Simulation summary

| Crystal | Symmetry | Method | Calculated direct band gap [eV] | Bandgap calculated with spin–orbit coupling (SOC) [eV] |
|---|---|---|---|---|
| CsH3As4O12 | P1, #1 | HSE06 | 5.14 | 5.11 |